Simulation summary

a-HfO₂ with an OH site density of 6.7 sites/nm², GaCl3 adsorbed on a full inhibitor layer of (dimethylamino)trimethylsilane (bound by SiMe3(NMe2) + H* → SiC3H9* + C2H7N; 2.5 per nm²), cell footprint 1.19 nm² by HSE06-D3(BJ)//r2SCAN+rVV10 (remark: not checked against measurements; one patch of a glass that a learned potential made) -> molecular adsorption energy (negative if bound) -2.07 eV
bare TiN(100) slab, Mo(CO)6 adsorbed on a full inhibitor layer of acetic acid (bound by AcOH → C2H3O2* + ½ H2; 5.6 per nm²), less one molecule per cell,, cell footprint 1.78 nm² by optB88-vdW//r2SCAN+rVV10 (remark: not checked against measurements) -> molecular adsorption energy (negative if bound) -1.08 eV
bare Ru(0001) surface, bis(acetylacetonato)dicarbonylruthenium adsorbed on a full inhibitor layer of butanethiol (bound by BuSH → C4H9S* + ½ H2; 5.7 per nm²), cell footprint 1.57 nm² by r2SCAN+rVV10 (remark: not checked against measurements) -> molecular adsorption energy (negative if bound) -0.62 eV